## Ge₂SSe, two-dimensional crystal
hybrid DFT (HSE06) results
computed energy gap: 1.4 eV